Computed values

Ti6P (space group P-31m) by PET-OMAD-S (machine-learned potential) -> average volume per atom 17.2 Å³ per atom
CsPbTlCl<sub>6</sub> (space group P312), under biaxial strain of +2% in the (11-20) plane, other dimensions fixed by r2SCAN+SOC -> E<sub>strained</sub> − E<sub>unstrained</sub> 2.298 meV atom⁻¹, direction-averaged in-plane stress σ<sub>ip</sub> (positive for tension) 0.462 GPa